First-principles data

At the HSE12s level, the (010) surface of imiterite (Ag2HgS2) (#14) (7.9 Å film) shows a conduction band minimum below the vacuum level of 4.22 eV. At the r2SCAN+SOC level, ordered Hf0.6Zr0.4C (#139) (remark: doubtful: it includes the strain energy of another functional's geometry) shows an E_f of -1.11 eV per atom. According to HSE06, the (100) surface of Zr2AgAl2 (P4/mbm) (13.2 Å film) (remark: doubtful: the k-mesh, or the interpolation on it, may be too coarse) has a WF of 3.83 eV. At the HSE06 level, a thin (10-10)-oriented layer of Ag2CrO2 (about 10 Å thick) shows a WF of 4.59 eV. At the r2SCAN-L level, Mo-site Mg in MoB (#15) (1 in 14) (remark: doubtful: it includes the strain energy of another functional's geometry) shows a substitution energy E_sub of 0.85 eV. According to r²SCAN, a neutral Ga vacancy (site 1 of 4) in Ga4N3As (#31) (32-atom cell) has an average displacement of first-nearest-neighbor atoms away from the defect site of 0.200 angstrom and a greatest distance moved by any host atom of 0.299 angstrom. At the r²SCAN level, Y3AgZn2 (#123) shows a density of states within about 0.4 eV of the Fermi energy of 0.725 states/eV per atom. At the LDA level, the (001) surface of SrMgAu (#62) (17.8 Å film) shows a WF of 1.80 eV.